At the vdW-DF3-opt2 level, tetragonal Zr4TiIn3 in I4/mmm shows a calculated band gap of 0.00 eV.
According to DFT-r2SCAN, a neutral In vacancy in Pd3Au2In2 in R-3m (28-atom cell) has a mean outward relaxation of the nearest neighbours around the defect of -0.137 Å and a greatest distance moved by any host atom of 1.197 Å.